{"compound": "CuSnBiTe₃", "space_group": "P2₁/m", "method": "DFT-PBEsol", "energy of formation [eV per atom]": -0.14}
{"compound": "La₆GaSn₂", "system": "(101̄0)-cut slab, slab thickness of about 7 Å, indexed in the ordered cell, La atoms nearest the surface replaced with Ce", "method": "PBEsol+SOC", "theoretical band gap [eV]": 0.00}